Computed values

Rb2PdO2 in No. 71 by LDA → theoretical band gap 1.14 eV
Sr2MnReO6 in Fm-3m by r²SCAN (remark: doubtful) → net moment 0.28 μB per atom [experimental value: Sr2MnReO6 (double perovskite, P21/c): saturation moment per atom 0.28 μB (4.2 K, at 5 T)]
TaMo2 in No. 227 by MACE-MPA-0 (machine-learned potential) → longitudinal speed of sound in a polycrystal 4.986 km/s, transverse speed of sound in a polycrystal 2.232 km/s, elastic Debye temperature 293.3 K
Hf2WRu3Si3 in No. 38 by PET-OMat-S (machine-learned potential) → shear modulus (Hill average) 93.71 GPa, Young's modulus (Hill average) 245.0 GPa, Poisson's ratio (Hill average) 0.307, longitudinal speed of sound in a polycrystal 5.458 km/s, transverse speed of sound in a polycrystal 2.880 km/s, elastic Debye temperature 387.3 K
BaLaNSe in No. 29 by r²SCAN → hole mass (harmonic mean over directions) 1.568 m_e
wurtzite-stannite Cu2ZnGeS4 in Pmn21, +0.8% uniaxial strain along [010] by r²SCAN → hole mass (harmonic mean over directions) 0.528 m_e, energy relative to the unstrained cell 0.270 meV/atom, uniaxial stress, positive in tension 0.821 GPa
SnMg7S6Se2 in P3m1 by HSE06 → mean electron mass 1.04 electron masses
CrTa4NbB6 in No. 10, at the lattice parameters of CrTa4NbC6 by PBEsol → elastic Debye temperature 608.9 K